Compound, Space group, Case, Functional, Frequency below which heat is carried in 100 nm grains (50%) [cm-1], Frequency below which heat is carried in 100 nm grains (90%) [cm-1]
AuCrSe4, P2/m, at 600 K, r2SCAN meta-GGA, 60, 104
Ba3Fe2PtO9, P63mc, at 600 K, r2SCAN+U, 61, 200
Gd2OS2, P21/c, at 300 K, r2SCAN meta-GGA, 54, 155
SrLaAgTe2Se, Cmcm, at 300 K, r2SCAN+rVV10, 40, 104
MgMnO(PO4), Cc, at 300 K, r2SCAN+U, 95, 288
samarium vanadate (SmVO4), "I4_1/a, no. 88", at 300 K, r2SCAN meta-GGA, 84, 277
ZnCo(PO4)(OH), P-1, at 300 K, r2SCAN+U, 68, 173
CuZn2GaTe4, "I-42m, no. 121", at 300 K, r2SCAN+rVV10, 50, 94
La3CuO6, "P2/m, no. 10", at 600 K, r2SCAN meta-GGA, 77, 374
BaNiNpO6, C2, at 600 K, r2SCAN+U, 53, 292
SrCaPb, "Pnma, no. 62", at 600 K, r2SCAN meta-GGA, 37, 67
Ru2CrGe, "Fm-3m, no. 225", at 600 K, r2SCAN meta-GGA, 158, 219
Ca9O2F14, "P-3, no. 147", at 300 K, r2SCAN meta-GGA, 71, 205
Ga(SO4)F, "C2/c, no. 15", at 300 K, r2SCAN meta-GGA, 90, 265
Gd3MgAlS7, P63, at 300 K, r2SCAN meta-GGA, 43, 174
BiNiIO6, "P-31c, no. 163", at 300 K, r2SCAN meta-GGA, 73, 303